Calculated properties

PBEsol + dilute-defect thermodynamics gives Al3Zr (Pm-3m) (0.2 at.% excess Al) (remark: the same calculation in r2SCAN missed its lab check on diffusion in compounds; a lower path may exist) an effective activation energy for divacancy-mediated diffusion at 300 °C (formation + migration) of 3.30 eV.
transition-state theory on ωB97M-V//r²SCAN+rVV10 gives the reaction O-H* + AlMe2(OiPr) → O-AlMe(OiPr)* + CH4 (AlMe2(OiPr) = isopropoxodimethylaluminium) at a full inhibitor layer of bis(dimethylamino)dimethylsilane (bound by SiMe2(NMe2)2 + H* → SiC4H12N* + C2H7N; 1.8 per nm²) on amorphous Al2O3 film surface with an areal OH density of 7.2/nm² (1.11 nm² cell, gas at 10 Pa) (remark: not checked against measurements; one patch of a glass that a learned potential made; the slab has a lower form; with estimated vibrations) a log10 of the net turnover frequency in s⁻¹ at 150 °C, neglecting competing reactions of 1.1, a log10 of the net turnover frequency in s⁻¹ at 250 °C, neglecting competing reactions of 3.3 and a log10 of the net turnover frequency in s⁻¹ at 350 °C, neglecting competing reactions of 3.5.